First-principles data

Crystal; Space group; Functional; Result
yttrium iron ruthenium phosphide YFeRuP2; #119; DFT-r2SCAN; "elastic constant C11 339 GPa; elastic constant C12 126 GPa; elastic constant C13 90.9 GPa; elastic constant C33 210 GPa; elastic constant C44 108 GPa; elastic constant C66 148 GPa"
calcium gallium germanide CaGa3Ge; #8; DFT-r2SCAN; "elastic constant C11 72.4 GPa; elastic constant C12 40.1 GPa; elastic constant C13 37.5 GPa; elastic constant C22 114 GPa; elastic constant C23 30.4 GPa; elastic constant C33 122 GPa"
strontium lanthanum manganese oxide Sr3LaMn4O10; #6; r2SCAN+U; elastic constant C46 -0.1 GPa
Nb6MoRu intermetallic; #139; DFT-r2SCAN; "elastic constant C11 309 GPa; elastic constant C12 184 GPa; elastic constant C13 136 GPa; elastic constant C33 324 GPa; elastic constant C44 71.4 GPa; elastic constant C66 105 GPa"